DFT results

bare TiN(100) versus amorphous SiO₂ with 4.1 OH per nm², initial uptake of tricarbonyl(trimethylenemethane)ruthenium after the inhibitor thiophene (100 Pa; a layer with a one-molecule gap in each cell wherever it stays), under 10 Pa of precursor
functional: transition-state theory on r²SCAN+rVV10 (no better than guessing on published processes)
remark: this method missed its lab check on sticking probabilities; first steps on ideal surfaces, not a film's selectivity; one patch of a glass that a learned potential made; the limits are for a further step that takes 1 s or no time; the reference surface relaxed to a lower form; the slab has a lower form; this approach missed its lab check on selectivity
lower bound on log₁₀(r_TiN(100)/r_SiO₂) at 250 °C: 3.7
lower bound on log₁₀(r_TiN(100)/r_SiO₂) at 350 °C: -5.1
upper estimate of the log10 relative uptake rate, TiN (100) versus SiO₂, at 250 °C: 8.7
upper estimate of the log10 relative uptake rate, TiN (100) versus SiO₂, at 350 °C: 6.4